* ZnAl$_{2}$SiP$_{4}$ (#7): r2SCAN+rVV10 formation enthalpy -0.54 eV atom⁻¹
* CuZr$_{2}$Te$_{4}$ (#227): DFT (r2SCAN) volume per atom 28.7 Å³ per atom
* BaPdHg (#187): DFT (r2SCAN) magnetic moment per atom 0.00 μB per atom
* Ra$_{2}$Nb$_{2}$O$_{7}$ (#36): DFT (r2SCAN) ρ 7.08 g cm⁻³, energy above the convex hull of competing phases 14 meV per atom
* arsenopyrite-type FeAsTe: Boltzmann equation in r2SCAN r2SCAN direction-averaged lattice thermal conductivity κ$_{L}$ at 300 K 17.7 W m⁻¹ K⁻¹
* K2Ag3BH4 (P3): r2SCAN+rVV10 formation enthalpy -0.21 eV atom⁻¹
* SrHSeBr (C2/m): optB86b-vdW formation enthalpy -1.28 eV atom⁻¹
* delafossite LuAgO$_{2}$ (#166): DFT (r2SCAN) effective hole mass m$_{h}$* along the direction of largest mass 1.18 mₑ, splitting between the top two valence bands at the VBM 0.69 eV, minimum energy separation to the next conduction band for states near the CBM 3.86 eV, closest approach in energy of the top valence band to the next lower band around the VBM 0.59 eV